[HSE06 ΔSCF on r²SCAN+rVV10 geometries] dehydrated amorphous SiO₂ surface exposing strained silicon atoms and bearing 1.4 free OH groups per square nanometer, C atom (bonded to H, 2 C and Mg; C-C 1.42 Å, C-Mg 2.33 Å; one of 5 alike) of intact adsorbed MgCp2, at a coverage of 0.69/nm² (remark: not checked against measurements; one small patch, and a learned potential made the glass; the surface is metastable, as it has a lower form; partly dissociated, with a bond stretched by over 18%; at best metastable, as a reacted form is lower): core-level C 1s binding-energy shift (relative to C bonded to H, 2 C and Mg in gaseous MgCp2) = 0.34 eV